| Formula | Symmetry | Method | Remark | Highest-frequency Γ mode without LO–TO splitting [cm^-1] |
|---|---|---|---|---|
| SrAl2SiO3N2 | P212121 | DFT (r2SCAN) | without LO-TO splitting | 1007 |